Computed values

According to DFT (PBEsol), the point defect Na$_\text{Ga}$ in B1 GaN (substitution level 1/27) has a ΔE$_{sub}$ of 2.1 eV.